Calculated properties

formula & system & theory & remark & average Li nearest-neighbor distance [Å] & distance of Li from the ideal lattice position [Å] & mean radius R1 of the replaced atom's first coordination shell in the dopant-free host [Å] \\
\hline
ZnSe:Li (F-43m, N_Li = 3.4×10²⁰ cm⁻³, 1.56% of Zn sites) & ordered neutral dopants, r2SCAN lattice parameters of the pristine host, site symmetry -43m & DFT (r2SCAN) & not checked against measurements & 2.473 & 0.00 & 2.454 \\